DFT results

| Crystal | Space group | Theory | Magnetic moment [μB per atom] |
|---|---|---|---|
| TaVAl | Imma | r2SCAN | 0.00 |
| La7Pt2Au2 | Imm2 | r2SCAN | 0.10 |
| CaCoP | P213 | r2SCAN | 0.00 |
| VCrRh2 | P4/mmm | r2SCAN | 0.00 |
| YFe3Al9 | C2/m | r2SCAN | 0.37 |
| NiPd2Pt | P4/mmm | r2SCAN | 0.47 |
| Fe2RhCu | I4/mmm | r2SCAN | 1.72 |
| Rb2LiZnF6 | R-3m | r2SCAN | 0.10 |
| Sc6Mg2Fe | Amm2 | r2SCAN | 0.02 |
| Pu2Ir3Al | R-3m | r2SCAN | 0.00 |
| YCo2Zn5 | Immm | r2SCAN | 0.00 |
| Sr2AgFe2N3 | C2/c | r2SCAN | 0.00 |